First-principles data

crystal & space group & case & functional & result & experiment \\
\hline
ZnGeO2 & P4/nmm, #129 & - & DFT-LDA & softest optical mode frequency at q = 0 (negative if unstable) -90.24 cm⁻¹ & - \\
NbWS2Se2 & P3m1, #156 & -3% (0001) biaxial strain & GFN1-xTB (tight binding) & average DOS within approximately ±0.2 eV of the Fermi level 0.743 states/eV per atom; energy difference ΔE with respect to the unstrained lattice 17.18 meV/atom; mean biaxial stress (tension positive) -5.393 GPa & - \\
VO2(R) & - & - & DFT (PBE) & a 4.584 Å; lattice parameter c 2.838 Å; D_calc 4.619 g cm⁻³; mean nearest-neighbor separation 1.922 Å & a = 4.53, c = 2.869 Å (rutile, high-temperature tetragonal phase), density 4.65 g/cm³ (tetragonal, theoretical density) \\
Pt2PdNiSi4 & Pm & - & PET-OMat-S (machine-learned potential) & bulk modulus B 161 GPa & - \\
Zn2HgCdS4 & P3m1, #156 & +1% (0001) biaxial strain & DFT (r2SCAN) & a 4.006 Å; lattice parameter c 13.14 Å; D_calc 5.200 g cm⁻³; mean nearest-neighbor separation 2.414 Å; shortest Zn–X distance (X in the first shell) 2.325 Å; distance from Zn to its farthest first-shell neighbor 2.414 Å & - \\
PtCs2Cl6 & Fm-3m, #225 & -0.75% uniaxial deformation along [001] & SevenNet-l3i5 (machine-learned potential) & energy difference ΔE with respect to the unstrained lattice 0.051 meV/atom; uniaxial stress σ (positive in tension) -0.066 GPa & - \\
In2Ag2GeS6 & Cc, #9 & sheared by +2.25% between the [010] and [001] axes & RPBE & calculated direct band gap 0.988 eV & unstrained In2Ag2GeS6 (Cc): optical gap 2.0 eV (single crystal, 200 K) \\
NbTaNa2O6 & P4/mmm, #123 & uniaxial [110] strain of +3.6%, laterally clamped & DFT-LDA & uniaxial stress σ (positive in tension) 11.88 GPa & - \\